Simulation summary

When TaMoSe3Te (P3m1, no. 156) is calculated with PBE, the N(E) within ~0.2 eV of E_F is 0.584 states/eV per atom.
When GeSi3 (P3m1) is calculated with r²SCAN, the isotropic shear modulus μ (Hill approximation) is 66.09 GPa, the Young's modulus (Voigt–Reuss–Hill average) is 159.7 GPa, the elastic stiffness constant C11 is 190.8 GPa, the elastic stiffness constant C12 is 48.61 GPa and the elastic stiffness constant C13 is 31.21 GPa.